r²SCAN+rVV10 shifted to the HSE06 gap predicts that Rb₂CdZnP₂ (P-6m2) has a calculated absorption threshold measured from the band-gap energy of 0.71 eV and a direct optical absorption onset E_onset at 10 μm⁻¹ of 2.43 eV.
r²SCAN with spin–orbit coupling predicts that V₂Mn₂Ga (I4mm) has a magnetocrystalline anisotropy constant of -0.18 MJ/m³ and an anisotropy energy E_ani of -0.020 meV per magnetic atom.
r²SCAN+rVV10 gives Pd(SO₄)₂ (C2/m) (300 K) a phonon frequency below which 50% of the heat is carried for a grain size of 100 nm of 88 cm⁻¹ and a phonon frequency below which 90% of the heat is carried for a grain size of 100 nm of 317 cm⁻¹.
r²SCAN+rVV10 shifted to the HSE06 gap predicts that C4N5S3 (P-1) has an α_dir(589 nm) of 28 per μm.
HSE predicts that Ru on the Hf site in O-Hf-Si-N glass (18.2 at.% Hf, 18.2 at.% Si and 18.2 at.% N, balance O) (remark: this method failed its lab check in oxides; a learned potential made the glass; the carrier often lies away from the defect) has a σ[ε(+2/+1)] over sites, level referenced to the VBM of 0.41 eV and a σ[ε(+2/0)] over sites, level referenced to the VBM of 0.20 eV.
r²SCAN+U shifted to the HSE06 gap predicts that Cs₂LiCoO₄ (Fddd) has a direct optical absorption onset E_onset at 10 μm⁻¹ of 3.21 eV.
r²SCAN predicts that 193Ir Mössbauer spectroscopy of Sr₂RuIrSi₂ (P-4m2) has a Mössbauer quadrupole splitting of iridium of 3.30 mm/s, an electric field gradient V_zz at Ir of 21.4 ×10²¹ V/m² and a η of the EFG at Ir of 0.00.
r²SCAN with spin–orbit coupling gives electrons in the conduction band of ordered Sr₁.₂₅Ca₀.₇₅Si (Pm) (remark: The undoped crystal's own electrons and holes change the coefficient by 10 μV/K or more up to 10¹⁹ per cm³ at 900 K, and the second set's often at heavier doping and lower temperature too. Those values hang on the gap, and on giving electrons and holes the same relaxation time. r2SCAN usually makes a gap too narrow. HSE06 gives these bands a gap of 0.84 eV) a highest power factor normalised by the relaxation time at 900 K with a Seebeck coefficient of magnitude no less than 100 microvolts per K of 31 ×10¹⁰ W/(m K² s).
HSE06 with spin–orbit coupling gives Ba₂Mg₂Sb₃ (C2/m) a S_undoped(300 K) with DOS scattering of -7 μV/K.
r²SCAN gives CaNb3O8 (Cm) a r.m.s. amplitude of vibration of calcium parallel to the a axis at 298 K of 0.078 Å, a b-axis RMS displacement of Ca at 298 K of 0.079 Å, a Ca c-axis RMS displacement at 298 K of 0.083 Å, a r.m.s. amplitude of vibration of niobium parallel to the a axis at 298 K of 0.069 Å, a b-axis RMS displacement of Nb at 298 K of 0.069 Å and a Nb c-axis RMS displacement at 298 K of 0.073 Å.
r²SCAN+rVV10 and r²SCAN gives Ca₆TeSe₅ (C2/m) a polaron effective mass m_p* (holes) of 0.90 mₑ.
r²SCAN with spin–orbit coupling predicts that Fe₂PtAu (Pmmm) has a m_orb(Fe) for M ∥ b of 0.066 μ_B, a m_orb(Pt) for M ∥ b of 0.086 μ_B, a local orbital moment on Fe for spin quantisation along the c axis of 0.058 μ_B and a local orbital moment on Pt for spin quantisation along the c axis of 0.083 μ_B.